First-principles data

| formula | space group | measured | theory | remark | formation energy from the elements [eV/atom] |
|---|---|---|---|---|---|
| TiPtCoAl | #216 | - | DFT-PBEsol | not the ground state | -0.76 |
| Hg₂Cd₂Se₃Te | #6 | - | AM05 | - | -0.37 |
| Mg₄Sc₄CoNi | #65 | - | DFT-PBEsol | - | -0.21 |
| ScAgSSe | #166 | - | DFT-PBEsol | - | -1.10 |
| Y₂InSbTe₆ | #8 | - | SevenNet-0 (machine-learned potential) | doubtful: it includes the strain energy of another functional's geometry | -0.82 |
| Cs₃RbAu₂P₂ | #6 | - | DFT-HSE06 | - | -0.47 |
| ZnSi | #11 | - | DFT-r2SCAN | - | 0.24 |
| In₂Al₂N₃Sb | #8 | - | SevenNet-l3i5 (machine-learned potential) | - | -0.24 |
| Ir₃InAl₂ | #123 | - | r2SCAN+rVV10 | - | -0.73 |
| ScNbRh₄ | #216 | - | r2SCAN+rVV10 | - | -0.42 |
| Ag₃Ge | #221 | - | DFT-r2SCAN | - | 0.14 |
| ZrGeO₄ | #65 | - | rSCAN | doubtful: it includes the strain energy of another functional's geometry | -2.69 |
| ZrGa₂Al | #119 | - | DFT-r2SCAN | - | -0.53 |
| PbTiO₃ | #11 | PbTiO3 (distorted CaTiO3 type, P4mm): formation enthalpy = -2.485 eV/atom (298 K) | r2SCAN+rVV10 | doubtful: it includes the strain energy of another functional's geometry | -2.56 |
| Na₂AuCoO₄ | #6 | - | DFT (LDA) | doubtful: it includes the strain energy of another functional's geometry | -1.23 |
| CdZn2SSe2 | Imm2 | - | DFT-PBEsol | - | -0.65 |
| LuAlSi | #109 | - | vdW-DF-cx | - | -0.51 |
| BaCuNiGa | #160 | - | MACE-MPA-0 (machine-learned potential) | - | -0.22 |
| Al2SSe2 | Cc | - | r2SCAN+D3(BJ) | - | -1.09 |
| B₄P₃Sb | #38 | - | DFT-PBEsol | - | -0.12 |
| InPtAl₅ | #123 | - | MACE-MPA-0 (machine-learned potential) | - | -0.25 |
| ScAuO₂ | #166 | - | DFT-PBEsol | - | -2.27 |
| BiAlF₆ | #148 | - | GAM | doubtful: it includes the strain energy of another functional's geometry | -2.98 |
| Bi₄O₄TeS | #65 | - | DFT-PBEsol | doubtful: it relaxed to a cell whose proportions differ from the given one's by over 8% | -0.97 |